crystal & system & method & remark & total electron-impact ionization cross section at 12 eV [Å²] & total electron-impact ionization cross section at 15 eV [Å²] & total electron-impact ionization cross section at 20 eV [Å²] & total electron-impact ionization cross section at 30 eV [Å²] & total electron-impact ionization cross section at 50 eV [Å²] & total electron-impact ionization cross section at 70 eV [Å²] \\
\hline
gaseous IrCl3(OH) & name: trichloro(hydroxo)iridium & binary-encounter-Bethe (BEB) theory on G0W0 levels//ωB97X-D3(BJ) & not checked against measurements & 0.311 & 2.41 & 6.58 & 12.2 & 16.8 & 17.7 \\